Crystal & Case & Theory & Remark & ⁶⁷Zn quadrupole coupling constant (C_Q) [MHz] \\
\hline
reduced-density amorphous InGaZnO$_4$ (ρ = 5.53 g cm⁻³) & Zn atom (bonded to 5 O; 3.16 Å from the defect) at an O vacancy (charge 0; the missing O was bonded to 2 In and 1 Ga; nearest metals In at 1.5 Å, Ga at 1.7 Å, In at 2.5 Å, Zn at 3.2 Å and In at 3.5 Å) & LAK on r²SCAN geometries & such values missed their lab check; a learned potential made the glass; the sign means little, as η is near 1 & 18.9 \\